DFT results

With r2SCAN meta-GGA, we obtain for carbon on the arsenic site in Al4N2PAs (P3m1) (sublattice concentration 1/4) a substitution energy of -0.56 eV. Calculations on Nb2La5O12 (C2/m) with BEEF-vdW (remark: doubtful: it includes the strain energy of another functional's geometry) yield a formation energy of -3.34 eV/atom. Calculations on Al3CoPt (P21/m) with r2SCAN meta-GGA yield a volume of 14.7 Å³/atom. With DFT (PBEsol), we obtain for the (100) face of UBN (Cmcm) (3.5 Å thick film) a density of states within about 0.2 eV of the Fermi level of 2.648 states/eV per atom.